Calculated properties

formula & functional & volume [Å³ per atom] \\
\hline
cubic Mg2Ge & DFT (LDA) & 21.0 \\